DFT results

With PET-OMAD-S (machine-learned potential), we obtain for tetragonal MgNOY in P4/mmm a lowest optical phonon at the zone centre (negative if imaginary) of 22.09 cm⁻¹.
Calculations on 4H-germanium (-2.4% [112̄0] uniaxial strain) with DFT (r2SCAN) yield a lowest optical phonon at the zone centre (negative if imaginary) of 51.07 cm⁻¹.
With DFT (LDA), we obtain for tetragonal InPdSn in P4₂/mmc a lowest optical phonon at the zone centre (negative if imaginary) of 81.78 cm⁻¹.
With DFT-PBEsol, we obtain for tetragonal PbSeSn₄Te₄ in I4mm a lowest optical phonon at the zone centre (negative if imaginary) of -55.51 cm⁻¹.